Compound & Symmetry & Method & Result \\
\hline
MoPt$_{7}$ & P-6m2, No. 187 & SevenNet-l3i5 (machine-learned potential) & G$_{Hill}$ 69.68 GPa; VRH Young's modulus 191.8 GPa; elastic stiffness constant C$_{11}$ 362.5 GPa; elastic stiffness constant C$_{12}$ 223.7 GPa; elastic stiffness constant C$_{13}$ 198.0 GPa; elastic stiffness constant C$_{33}$ 369.0 GPa \\
Cs2SnF6 & Fm-3m & DFT-r2SCAN & computed bandgap energy 6.88 eV \\
NaBa$_{2}$Sr$_{2}$B$_{3}$N$_{6}$ & Fmmm, No. 69 & DFT-HSE06 & calculated density 4.276 g/cm^3; average nearest-neighbour interatomic distance 1.838 Å; unit-cell edge length a 7.704 Å; lattice parameter b 10.57 Å; c 11.24 Å; mean bond length between the Ba site and its 6 nearest neighbours 2.873 Å \\
Zn$_{3}$Hg$_{3}$S$_{5}$Se & P1, No. 1 & DFT-PBEsol & volume per atom 22.6 Å³ per atom \\